compound & system & functional & remark & free energy of reaction (each gas at 1 bar, 25 °C) [eV] & free energy of reaction (each gas at 1 bar, 400 °C) [eV] & free energy of reaction (each gas at 1 bar, 900 °C) [eV] \\
\hline
vitreous ZnSnO$_{3}$ & reaction Sn-O + HF → Sn-F + H-O of one molecule with one Sn-O bond, at one 2.04 Å bond picked as typical, with the attacked Sn bonded to 6 O, and the leaving O to 2 Sn and 1 Zn at angles of 127° and 128° to the bond & r2SCAN+rVV10 & this method missed its lab check on reaction energies; a learned potential made the glass; other bonds change too; the search is unsure in glasses with a metal; the molecule falls apart with no barrier; the attacked bond doesn't fully break; includes a lasting rearrangement of the glass & 0.39 & 0.99 & 1.76 \\